Task: estimate the HSE result for As on C's site next to N on C's site in C (Fd-3m) (charge +1, spin 1/2, about Cs symmetry, nucleus: As with 1 N at 1.71 Å and 3 C at 1.77 to 1.78 Å, part of the defect, 2.71 Å from the atom with the most spin).
Answer: arsenic-75 quadrupolar coupling constant C_Q 110 MHz, quadrupolar asymmetry parameter η_Q 0.02, net spin within the atom's Voronoi cell 0.004 electrons, site-projected net spin of p character (PAW sphere) -0.002 electrons and atomic d spin population ρ_d (PAW sphere) 0.002 electrons